Simulation summary

Ru(0001), with a quarter layer of O in hcp hollows (2×2), surface Ru atom (bonded to H, O and 9 Ru; 1.1 Å below the adsorbate-free surface's top heavy atom; one of 6 alike) beside reacted trisilylamine (split into H4NSi3 (on O and Ru) and 5 × H (on Ru)), coverage 0.99 per nm²
functional: RPBE ΔSCF on r2SCAN+rVV10 geometries
remark: its lab check passed, but had no case like this; other products may be lower
core-level Ru 3d5/2 binding energy (from the Fermi level, calibrated to one measured line): 280.04 eV
core-level Ru 3d5/2 binding-energy shift (relative to the substrate's own line): 0.05 eV